When neutral gallium on the aluminum site (Ga_Al) in AlGa2As3 (Cm, monoclinic) (30-atom host supercell) is calculated with DFT (PBE), the mean outward relaxation of the nearest neighbours around the defect is 0.013 Å and the largest displacement magnitude among host-lattice atoms is 0.013 Å.

When zinc substituting for platinum (Zn_Pt) (next to 3 Ge, 3 Ni, 3 Pt and 1 Si) in Ni5Pt3Ge2Si2 (P3m1, trigonal) (Zn doping level: 16.7%) is calculated with DFT (PBEsol), the cell length a is 3.941 Å, the length of lattice vector c is 11.37 Å, the average nearest-neighbor distance at the 10-coordinate dopant site is 2.620 Å and the relative variation of the volume per atom is -1.055 %.

When a neutral Se vacancy (site 1 of 4) in NbW2MoSe8 (Pmm2) (24-atom cell) is calculated with GFN1-xTB (tight binding), the DOS near EF (about ±0.4 eV) is 0.389 states/eV per atom.

When the (001) surface of WMo2 (Fmmm) (20.2 Å film) is calculated with DFT (PBEsol), the surface energy is 3.17 J/m².

When the (010) surface of Al5P3As2 (Imm2) (9.8 Å film) is calculated with DFT (LDA), the electron affinity χ is 4.76 eV.

When a (0001)-oriented surface of Na3As-type Na3P (4.4-Å-thick slab) is calculated with DFT (r2SCAN), the computed VBM–CBM gap is 0.77 eV.

When aluminum substituting for nickel (Al_Ni) in FeNi (R-3m, rhombohedral) (1 out of 16) is calculated with DFT (PBEsol), the energy of substitution is -0.92 eV.

We ran DFT (r2SCAN) on SnPbSe2Te (R3m, rhombohedral) and found that its DOS near EF (about ±0.4 eV) is 0.405 states/eV per atom.

When a (11-20)-oriented surface of Pb2TeS (R-3m, rhombohedral) (8.7-Å-thick slab) is calculated with PET-OMAD-S (machine-learned potential), the surface energy is 0.32 J/m².

When neutral lithium on the aluminum site (Li_Al) (site 1 of 2) in Al3AgLi2O6 (C2/m, monoclinic) (36-atom host supercell) is calculated with PBE+D3, the max. atomic spin moment ms is 0.288 Bohr magnetons.

We ran r2SCAN+rVV10 on a neutral tellurium vacancy (V_Te) (next to 3 Hf) in TiHfTe4 (P-3m1, trigonal) (24-atom host supercell) and found that its DOS near EF (about ±0.4 eV) is 0.433 states/eV per atom.

We ran optB88-vdW on rock-salt NbC (Fm-3m) and found that its DOS near EF (about ±0.4 eV) is 0.392 states/eV per atom.